An interstitial arsenic atom (As_i) in rhombohedral molybdenum disulphide was studied in DD-RSH-CAM, where its distance from the As atom to its nearest neighbour, S (charge +3) equals 2.38 Å, its distance from the As atom to its nearest neighbour, S (charge +2) equals 2.30 Å, its distance from the As atom to its nearest neighbour, S (charge +1) equals 2.26 Å and its distance from the As atom to its nearest neighbour, S (charge -1) equals 1.99 Å.